First-principles data

[r²SCAN on HSE06 geometries] wurtzite GaN [P63mc], Al on Ga's site next to interstitial N, charge +1, spin 1, about Cs symmetry, nucleus: Ga with 4 N at 1.96 Å, 2.92 Å from the atom with the most spin: ⁶⁹Ga quadrupole coupling constant = 2.48 MHz, integrated spin magnetization in the atom's Voronoi volume = 0.001 electrons